Simulation summary

amorphous In-Ga oxide (In:Ga = 2:1), In atom (bonded to 5 O at 2.05 to 2.24 Å), defect-free, quenched sample 5
functional: r2SCAN
remark: such values missed their lab check, which had only other elements; a learned potential made the glass
indium-115 quadrupolar coupling C_Q: 305 MHz
EFG asymmetry parameter η: 0.53

a free-standing (001) film of 6 cation layers cut from tetragonal (P42/nmc) Hf0.5Zr0.5O2, indexed on a 3.6 × 3.6 × 5.2 Å cell, Hf and Zr in alternate planes, with 4 H2O taken up on each face per 26 Å² cell
functional: HSE06 on r2SCAN+rVV10 geometries
remark: not checked against measurements; it may have no barrier to the lower form; some molecules are loosely bound and turn easily; sensitive to the arrangement of H; only metastable
absolute vacuum-level difference between the two surfaces: 0.08 eV

Cd substituting for Al at the Σ7 (321)[-111] symmetric tilt grain boundary in fcc Al, one Cd atom per 0.30 nm² of boundary, pulled along its normal at 0 K with the lateral lattice held, 52-site bicrystal 4.9 Å across at its narrowest with boundaries 14 Å apart, strain counted from the clean bicrystal's length, tension positive
functional: PBEsol
axial stress at an applied strain of 15.75%: 6.4 GPa
axial stress at an applied strain of 18%: 6.1 GPa
axial stress at an applied strain of 21%: 6.9 GPa

O interstitial defect in the vicinity of the monoclinic HfO2(001)/a-SiO2 interface, 5.2 Å into the amorphous SiO2 from interface 2, bonded to 1 O + 2 Si at charge +1, bonded to 2 Si at charge -2
functional: r2SCAN
remark: one site in one model; one charge is only metastable; the same calculation in HSE06 missed its lab check
Et − EV (+1/0, m-HfO2): -0.96 eV

0.781 at.% Mg-substituted Ge (Fd-3m, impurity density 3.4×10²⁰ cm⁻³), periodic array of neutral dopants, at the undoped r2SCAN lattice, no spin-orbit coupling, conduction band edge taken at L
functional: LAK on r2SCAN geometries
remark: not checked against measurements
distance of EF below the VB edge (undoped host, equal number of holes, jellium countercharge): 0.321 eV

amorphous In2O3, In atom (bonded to 6 O; 2.63 Å from the defect) at interstitial H (charge -1; as a hydroxyl; nearest metals In at 2.4 Å, In at 2.6 Å, In at 2.6 Å, In at 2.9 Å and In at 2.9 Å)
functional: LAK on r2SCAN geometries
remark: such values missed their lab check, which had only other elements; a learned potential made the glass; it may ionize in a larger cell; metals trap two of the electrons, and in HSE06 such forms are almost never as stable as charge +1; includes a lasting rearrangement of the glass
indium-115 quadrupolar coupling C_Q: -319 MHz

SiO2(101) (α-cristobalite, 4.9 single silanols/nm²), band of the O-H stretch of weakly hydrogen-bonded OH bonded to Si (the higher in wavenumber of 2 such; 2 modes per cell) at the reacting site before the step O-H* + SiMe3(NMe2) → O-SiMe3* + HNMe2, 1.6 nm² cell
functional: PBEsol
remark: not checked against measurements
infrared intensity I⊥ (per cell, field perpendicular to the surface plane): 2.6 km/mol

monoclinic (P21/c) ZrO2 where Sc occupies 6.25% of the cation sites and Cl occupies 3.12% of the anion sites, stress-free, one quasi-random Zr30Sc2O62Cl2 cell
functional: PBEsol
remark: not checked against measurements
pseudocubic lattice parameter, shortest axis: 5.138 Å
middle pseudocubic lattice parameter: 5.255 Å
largest pseudocubic lattice parameter: 5.260 Å

the gas-phase ligand exchange NiCl2 + SiH2I2 → NiClI + SiH2ClI
functional: ωB97X-D3(BJ)
reaction entropy change ΔS at 298 K and a pressure of 1 bar: 10.8 J/(mol K)
zero-point vibrational energy contribution to the heat of reaction: 1.0 kJ mol⁻¹

a-HfO2/a-InGa3Zn2O8 stack, In atom (bonded to 4 O at 2.02 to 2.10 Å; 3.0 Å from the defect's centre; 5.4 Å into the amorphous InGa3Zn2O8 from the interface) at an O vacancy with added 2 H (charge +2; 5.9 Å into the amorphous InGa3Zn2O8 from the interface) in a stack
functional: PBEsol ΔSCF on HSE06 geometries
remark: atoms' shifts narrowly missed their lab check; one small model of the interface; includes a wider rearrangement of the stack; atoms move off their sites; the passivant doesn't stay bonded at the defect
In 3d XPS peak shift toward higher binding energy from the average position inside the amorphous InGa3Zn2O8 before the defect is introduced: 0.45 eV
In 3d initial-state shift with respect to the average binding energy in the interior of the amorphous InGa3Zn2O8 without the defect: 0.53 eV
final-state contribution to the In 3d core-level shift relative to the mean line inside defect-free amorphous InGa3Zn2O8: -0.08 eV

the gas-phase dissociative electron attachment e⁻ + Hf(CF3)(NMe2)3 → Hf(NMe2)3⁻ + CF3
functional: PBE0-D3(BJ)//ωB97X-D3(BJ)
remark: not checked against measurements
minimum energy thermochemically required for the reaction at 0 K: 3.46 eV

regular Hf atom (as a self-trapping site) near the interface of HfO2/SiO2 on Si(001) (model 2), 5.0 Å into the amorphous HfO2 from interface 2, the first interface of SiO2 with HfO2, at a site bonded to 6 O
functional: TASK
remark: one site in one model; shallow levels aren't counted
stable charge state throughout the Si band gap: 0.00 e